Calculated properties

* gaseous Zr(C8H14NO2)2(NEt2)2 (C8H14NO2 has SMILES COCCN=C(C)C=C(C)[O-]), from the crystal with space group P21/c, 4 formula units per primitive cell: r2SCAN on an unrelaxed geometry taken from a crystal S = 1 − S = 0 energy difference 253 kJ mol⁻¹